Computed values

## pristine Ni(111), N atom (in C6H18N3Ti; bonded to 2 C and Ti, and to Ni of the surface) of the adsorbed product of the step Ti(NMe2)4 → Ti(NMe2)3* + NMe2*, at a coverage of 1.20/nm²
r²SCAN on r²SCAN+rVV10 geometries results
remark: the product may have lower forms
initial-state Bader charge of N (no core hole): -1.21 e
Bader charge of N with the core hole (hole charge included): -1.19 e
Bader electrons gained by the adsorbate upon core-hole creation (overestimates the charge transfer): 0.67

## bare wurtzite ZnO(10-10), N atom (in H3N2; bonded to 2 H and N, and to Zn of the surface) of the adsorbed product of the step N2H4 → NHNH2* + H* (N2H4 dissociates at a bond to H), coverage 0.75 per nm²
r²SCAN on r²SCAN+rVV10 geometries results
remark: the product may have lower forms
initial-state Bader charge of N (no core hole): -0.89 e
Bader charge of N with the core hole (hole charge included): -1.01 e
Bader electrons gained by the adsorbate upon core-hole creation (overestimates the charge transfer): 0.31

## hydroxylated β-Ga2O3(010) surface with 5.8 terminal and 5.8 bridging OH groups per nm², N atom (in C6H18N3Ti; bonded to 2 C and Ti; one of 2 alike) of the adsorbed product of the step O-H* + Ti(NMe2)4 → O-Ti(NMe2)3* + HNMe2, at a coverage of 0.73/nm²
r²SCAN on r²SCAN+rVV10 geometries results
remark: the product may have lower forms
initial-state Bader charge of N (no core hole): -1.21 e
Bader charge of N with the core hole (hole charge included): -1.17 e
Bader electrons gained by the adsorbate upon core-hole creation (overestimates the charge transfer): 0.21
highest minus lowest initial-state N 1s core-level shift (CLS) among like atoms: 0.14 eV

## (0001) face of ruthenium with 25% of its hcp hollows filled by oxygen in a 2×2 superstructure, N atom (bonded to 2 C and Hf; N-C 1.45 to 1.46 Å, N-Hf 2.06 Å) of intact adsorbed Hf(NEt2)4, at a coverage of 0.57/nm²
r²SCAN on r²SCAN+rVV10 geometries results
initial-state Bader charge of N (no core hole): -1.28 e

## a-Si3N4 terminated by F (4.3 nm⁻²) and NH (4.3 nm⁻²), N atom (bonded to 2 C, and to Si of the surface) of intact adsorbed pyridine, at a coverage of 0.86/nm²
r²SCAN on r²SCAN+rVV10 geometries results
remark: one small patch, and a learned potential made the glass; the surface is metastable, as it has a lower form
initial-state Bader charge of N (no core hole): -1.42 e

## F-terminated Si(100)-(2×1) (one F per dimer atom), N atom (bonded to 2 C and Sn, and to Si of the surface) of intact adsorbed Sn(NMe2)4, at a coverage of 0.85/nm²
r²SCAN on r²SCAN+rVV10 geometries results
remark: at best metastable, as a reacted form is lower
initial-state Bader charge of N (no core hole): -1.40 e
Bader charge of N with the core hole (hole charge included): -1.27 e
Bader electrons gained by the adsorbate upon core-hole creation (overestimates the charge transfer): 0.20

## wurtzite aluminium nitride, Hf(Al)–Be(Al) complex, charge 0, atom: N with 1 Be at 1.84 Å, 2 Al at 1.87 Å and 1 Hf at 2.00 Å, 1.8 Å from the defect
DFT (r2SCAN) results
ground-state partial charge on nitrogen from Bader analysis: -2.15 e
Δq_Bader(N) relative to the pristine bulk: 0.25 e

## hydroxylated h-La2O3(0001) with 10.0 OH nm⁻², N atom (in C9H24HfN3; bonded to 2 C and Hf; accepting an H bond from O; one of 3 alike) of the adsorbed product of the step O-H* + Hf(NEtMe)4 → O-Hf(NEtMe)3* + HNEtMe, at a coverage of 0.83/nm²
r²SCAN on r²SCAN+rVV10 geometries results
remark: one of several forms of this termination; the surface is metastable, as it has a lower form; the product may have lower forms; a little less sure, as it converged slowly
Bader charge of N with the core hole (hole charge included): -1.21 e
Bader electrons gained by the adsorbate upon core-hole creation (overestimates the charge transfer): 0.17

## clean C54 TiSi2(001) surface, N atom (in C6H18N3Ti; bonded to 2 C and Ti) of reacted TiCp(NMe2)3 (split into C6H18N3Ti (on Si and Ti) and C5H5 (on Ti)), at a coverage of 0.64/nm²
r²SCAN on r²SCAN+rVV10 geometries results
remark: the thin slab distorts; the surface is metastable, as it has a lower form; other products may be lower
initial-state Bader charge of N (no core hole): -1.23 e

## zinc-blende gallium monophosphide [F-43m], V(Ga)–N(P) complex, charge -3, atom: N with 3 Ga at 1.91 Å, part of the defect
DFT (r2SCAN) results
ground-state partial charge on nitrogen from Bader analysis: -1.35 e

## amorphous Al2O3 bearing 7.2 OH groups per square nanometer, N atom (in C16H41N4Ta; bonded to 2 C and Ta) of reacted Ta(NtBu)(NEt2)3 (turned into C16H41N4Ta (with H2 from the slab, on O)), at a coverage of 0.45/nm²
r²SCAN on r²SCAN+rVV10 geometries results
remark: one small patch, and a learned potential made the glass; the surface is metastable, as it has a lower form; other products may be lower
initial-state Bader charge of N (no core hole): -1.21 e
Bader charge of N with the core hole (hole charge included): -1.17 e
Bader electrons gained by the adsorbate upon core-hole creation (overestimates the charge transfer): 0.12

## bare cubic TaN(100), distorted, N atom (bonded to 2 C and Sn, and to Ta of the surface; one of 2 alike) of intact adsorbed Sn(NMe2)4, coverage 0.65 per nm²
r²SCAN on r²SCAN+rVV10 geometries results
remark: the thin slab distorts; the surface is metastable, as it has a lower form; at best metastable, as a reacted form is lower
initial-state Bader charge of N (no core hole): -1.23 e
Bader charge of N with the core hole (hole charge included): -1.19 e
Bader electrons gained by the adsorbate upon core-hole creation (overestimates the charge transfer): 0.66
highest minus lowest initial-state N 1s core-level shift (CLS) among like atoms: 0.05 eV

## clean monoclinic HfO2(001) surface, N atom (bonded to N and O) of intact adsorbed N2O, at a coverage of 0.95/nm²
r²SCAN on r²SCAN+rVV10 geometries results
remark: the surface is metastable, as it has a lower form; less sure, as electrons probably drifted into a level that the hole pulls down
Bader charge of N with the core hole (hole charge included): -0.14 e
Bader electrons gained by the adsorbate upon core-hole creation (overestimates the charge transfer): 0.51

## α-cristobalite SiO2(101) surface with 4.9 single silanol groups per nm², N atom (in C6H18N3Ta; bonded to 2 C and Ta; one of 3 alike) of the adsorbed product of the step O-Ta(NMe2)4* + H → O-Ta(NMe2)3* + HNMe2 (earlier: Ta(NMe2)5 binds at O-H and loses NMe2 as HNMe2), at a coverage of 0.61/nm²
r²SCAN on r²SCAN+rVV10 geometries results
remark: the product may have lower forms
initial-state Bader charge of N (no core hole): -1.25 e
Bader charge of N with the core hole (hole charge included): -1.19 e
Bader electrons gained by the adsorbate upon core-hole creation (overestimates the charge transfer): 0.12
highest minus lowest initial-state N 1s core-level shift (CLS) among like atoms: 0.25 eV

## zinc-blende boron nitride, H(i)–Mg(B) complex, defect charge of 0
DFT (r2SCAN) results
net atomic charge from Bader analysis for one N atom 0.4 Å from the center of the defect: -2.07 e
mean Bader charge per atom for 3 B atoms lying 1.7 Å from the defect center: 2.19 e
mean Bader charge per atom for 6 N atoms lying 2.7 Å from the defect center: -2.21 e
net atomic charge from Bader analysis for one B atom 3.0 Å from the center of the defect: 2.20 e
mean Bader charge per atom for 3 B atoms lying 3.1 Å from the defect center: 2.18 e

## wurtzite gallium mononitride [P63mc], Sn(Ga)–Mg(Ga) complex, defect charge of 0
DFT (r2SCAN) results
net atomic charge from Bader analysis for one N atom 1.2 Å from the center of the defect: -1.69 e
net atomic charge from Bader analysis for one N atom 2.1 Å from the center of the defect: -1.73 e
mean Bader charge per atom for 2 N atoms lying 2.6 Å from the defect center: -1.60 e
mean Bader charge per atom for 2 N atoms lying 3.2 Å from the defect center: -1.72 e
net atomic charge from Bader analysis for one N atom 3.5 Å from the center of the defect: -1.61 e
net atomic charge from Bader analysis for one Ga atom 3.5 Å from the center of the defect: 1.61 e